1. Co1 Fe1 Ni1 Pt1 [P2/m]: GGA-PBEsol atomic volume 12.0 Å³ per atom
2. InBiSe2 [R3m], R3m order with 40% unlike pairs: r²SCAN atomic volume 30.3 Å³ per atom